Formula; Space group; observed; Theory; Result
Zr7Y3Si6; Pm; -; r2SCAN meta-GGA; magnetization M 0.0 μB/atom
scrutinyite (PbO2); -; PbO2 (β, P42/mnm): optical gap 1.7 eV; HSE06+D3; theoretical E_gap 0.5 eV